Simulation summary

FeCo4Ge (C2/m) | PBEsol | cell volume per atom 10.9 Å³/atom
Mn₃Se₄Te₂ (P3m1, No. 156), neutral vacancy on the Mn sublattice (VMn) (site 2 of 3), 36-atom supercell | HISS (remark: doubtful: the k-mesh, or the interpolation on it, may be too coarse) | net spin magnetization integrated over the cell 29.83 μB
Mn2CoRh5Al8 (I4/mmm) | MACE-MPA-0 (machine-learned potential) | formation energy -0.81 eV/atom
Ti₃Te₂ (I4/mmm, No. 139), neutral vacancy on the Ti sublattice (VTi) (10-fold site), supercell of 45 atoms, under titanium-rich conditions | HSE06+D3(BJ) (remark: doubtful: it includes the strain energy of another functional's geometry) | formation energy 2.89 eV
Cs₂CdGeS₃O (P1, No. 1) | PBEsol (remark: doubtful: the cell and its end members may not have kept one structure) | alloy formation enthalpy from the I-4 parent compounds Cs₂CdGeO₄ and Cs₂CdGeS₄ 8.134 meV per atom
ordered SnSe₁.₅Te₀.₅ (Pm, No. 6), two-dimensional (2D) nanosheet, 1-layer slab | HSE06+D3 (remark: doubtful) | CBM depth below vacuum 5.36 eV
CdP2 (Pna21), Ga substituting for P (site 2 of 2), 1 in 16 | TM (remark: doubtful: it includes the strain energy of another functional's geometry) | substitution energy E_sub 1.21 eV
Au₄InSnSb₂ (100) surface (I4/mmm, No. 139), 14.1 Å thick film | HSE06 (remark: doubtful: it includes the strain energy of another functional's geometry) | E_surf 0.39 J m⁻²
MoFePtNi, (100)-oriented film, ca. 7 Å thick, outermost iron exchanged for ruthenium | PBEsol | ⟨dNN⟩ 2.474 angstrom | distance between the outermost atomic planes 5.547 angstrom | nearest-neighbour distance from a substitution site to the rest of the slab 2.429 angstrom
Zn2SeTe (Cm) | r2SCAN | cell volume per atom 25.5 Å³/atom
LaCoAl (C2/m), (010) surface, 8.9 Å film | r2SCAN | workfunction 3.47 eV
RbCaCl₃ (R3c, No. 161), neutral vacancy on the Cl sublattice (VCl), 30-atom supercell, referenced to the pure elements | r2SCAN | formation energy 4.80 eV
Al3PAsSb (C2221), (100) surface, 8.7 Å film | r2SCAN | ⟨dNN⟩ 2.446 angstrom | z_max − z_min of the slab's atomic positions 7.278 angstrom | minimum nearest-neighbour distance 2.380 angstrom
ZrPd₂Si₂ (Cmc2₁, No. 36) | PBEsol | lowest zone-centre optic mode frequency (negative when imaginary) 87.11 cm^-1
Cm₃CdO₄ (R-3m, No. 166), neutral Cm incorporated on the Cd sublattice (CmCd), 32-atom supercell | PBEsol+U | net spin magnetization integrated over the cell 7.169 μB | maximum local spin moment 6.537 μB
Hg₈Zn₄Se₆TeS₅ (Cm, No. 8) | PBEsol | alloy formation enthalpy from the P3m1 parent compounds Hg₄Zn₂Se₃Te₃ and Hg₄Zn₂Se₃S₃ 5.002 meV per atom
Mg₅Sc₃ (I4/mmm, No. 139), neutral vacancy on the Sc sublattice (VSc) (14-fold site), supercell of 32 atoms, under magnesium-rich conditions | PET-OMAD-S (machine-learned potential) | formation energy 1.04 eV
Sr₃SeF₃ (R-3, No. 148), neutral Se interstitial (Seᵢ), 28-atom supercell | DD-RSH-CAM | calculated largest spacing between adjacent energy levels near the Fermi level 2.261 eV | calculated E_gap (HOMO-LUMO) 1.923 eV
Ag2ZnF5 (Cc), Cd substituting for Zn, 1 in 4 | LDA (remark: doubtful: it includes the strain energy of another functional's geometry) | substitution energy E_sub 0.56 eV
Ti₈Zn (001) surface (I4/mmm, No. 139), 7.8 Å thick film | PBEsol | density of states within about 0.2 eV of the Fermi energy 1.359 states/eV per atom
Na₂Pd₃O₄ (Immm, No. 71), neutral vacancy on the Na sublattice (VNa), 36-atom supercell, referenced to the pure elements | MACE-MPA-0+D3(BJ) (machine-learned potential) | formation energy 2.50 eV
CePd₂In (10-10) surface (P6₃/mmc, No. 194), 4.0 Å thick film | HSE12s (remark: doubtful: it includes the strain energy of another functional's geometry) | E_surf 0.77 J m⁻²
AcAt₃ (0001) surface (P6₃/m, No. 176), 7.4 Å thick film | SCAN+rVV10 | CBM depth below vacuum 3.37 eV
imiterite (Ag2HgS2) (P21/c), (010) surface, 11.8 Å film | TASK | ionisation energy 5.40 eV